At the DFT code (r2SCAN) level, Si, doped with 10^19.5 cm⁻³ Ga, grown at 1100 °C shows a base-10 logarithm of the hole concentration per cm³ of 19.50, a log10 of the solubility limit in cm⁻³ of 20.39 and a supersaturation (μ − μ_sat) of -0.399 eV.
According to DFT-r2SCAN, tetragonal HoNi₂Ge₂ (No. 139) has a formation energy from the elements of -0.7 eV atom⁻¹.
According to VASP (PBEsol), the Cu (100) twist boundary (Σ = 5) containing both Al and Zr solutes has a separation work of 3.08 J/m2 and a solute segregation energy of -0.574 eV per solute.
At the VASP (PBEsol with hybrid band edges) level, GaP–GaAs alloy (20% GaAs) doped with Be to 10^16.4 cm⁻³, grown at 725 °C, anion share 0 and a hydrogen partial pressure of 10^−1.5 bar, with a post-growth anneal at 375 °C shows a base-10 logarithm of the hole concentration per cm³ of 16.39 and a supersaturation (μ − μ_sat) of -0.853 eV.